orthorhombic B4 Cr1 Mo2 Ti1 [Amm2, orthorhombic], (100) plane strained biaxially by -2% by PET-OMat-S (machine-learned potential) => energy relative to the unstrained cell 13.95 meV/atom, mean in-plane stress, positive in tension -11.85 GPa
monoclinic C1 Hf1 N1 Zr1 [P2/m, monoclinic], -1.5% [001] uniaxial strain by MACE-MPA-0 (machine-learned potential) => energy relative to the unstrained cell 3.830 meV/atom, uniaxial stress, positive in tension -6.669 GPa
tetragonal Pb4 S3 Se2 Sn1 [I4mm, tetragonal], +1% [100] uniaxial strain by r2SCAN => energy relative to the unstrained cell 0.507 meV/atom, uniaxial stress, positive in tension 0.617 GPa
orthorhombic Ge1 O4 Si1 [Cmmm, orthorhombic], (001) plane strained biaxially by +1% by PET-OMat-S+D3(BJ) (machine-learned potential) => energy relative to the unstrained cell 2.199 meV/atom, mean in-plane stress, positive in tension 3.924 GPa
HfZrTiN3 [P3m1], +1% biaxial strain in the (0001) plane by PET-OMat-S (machine-learned potential) => energy relative to the unstrained cell 2.890 meV/atom, mean in-plane stress, positive in tension 4.113 GPa
HfMoCN [P3m1], +1.5% biaxial strain in the (0001) plane by PET-OMat-S (machine-learned potential) => energy relative to the unstrained cell 7.693 meV/atom, mean in-plane stress, positive in tension 7.154 GPa
orthorhombic Ge1 Pd4 Pt2 Si2 [Amm2, orthorhombic], -1.6% [001] uniaxial strain by SevenNet-l3i5 (machine-learned potential) => energy relative to the unstrained cell 0.895 meV/atom, uniaxial stress, positive in tension -1.196 GPa
ZrTi2VC4 [Pmmm], -1.2% biaxial strain in the (001) plane by PET-MAD-S 1.6 (machine-learned potential) => energy relative to the unstrained cell 5.191 meV/atom, mean in-plane stress, positive in tension -6.635 GPa
trigonal Cd2 I1 P1 [P3m1, trigonal], +2% [11-20] uniaxial strain by LDA => energy relative to the unstrained cell 1.729 meV/atom, uniaxial stress, positive in tension 0.948 GPa
Se4 Ta1 W1, two-dimensional structure, biaxially strained in plane by +0.75% by PET-OMAD-S (machine-learned potential) => energy relative to the unstrained cell 1.397 meV/atom, mean in-plane stress, positive in tension 0.912 N/m
Ti3PtSi4 [Pm], +1.6% biaxial strain in the (001) plane, other dimensions held by MACE-MPA-0 (machine-learned potential) => energy relative to the unstrained cell 7.350 meV/atom, mean in-plane stress, positive in tension 4.855 GPa
kesterite-type copper zinc germanium selenide, -2% [110] uniaxial strain by PBEsol => energy relative to the unstrained cell 2.246 meV/atom, uniaxial stress, positive in tension -1.642 GPa